Formula & Symmetry & Theory & Calculated band gap Eg [eV] \\
\hline
AuCu2Sn3 & P-3m1, trigonal & DFT-PBE & 0.00 \\